1. SrCu₂O₂ in I4₁/amd, no. 141, Sc on the Cu site, 1 in 12: HSE computed widest gap in the density of states around EF 1.669 eV, computed energy of the lowest unoccupied state relative to the highest occupied state 0.783 eV; vs observed: undoped SrCu2O2 (tetragonal, I41/amd): band gap = 3.3 eV (direct)
2. Sr₃Sn₂O₇ in Cmcm, no. 63, Ca on the Sr site (8-fold site), 1 in 6: DD-PBE0 computed widest gap in the density of states around EF 4.966 eV, computed energy of the lowest unoccupied state relative to the highest occupied state 4.966 eV
3. BeCu₂GeTe₄ in I4̄, no. 82, neutral Ge interstitial, 40-atom cell: HSE (remark: doubtful) computed widest gap in the density of states around EF 0.629 eV
4. MgNiO₂ in Pmmm, no. 47, Mn on the Ni site, 1 in 8: revPBE0 computed widest gap in the density of states around EF 4.363 eV, computed energy of the lowest unoccupied state relative to the highest occupied state 4.363 eV, total spin moment ms of the cell 3 μ_B, highest spin moment of any atom 4.357 μ_B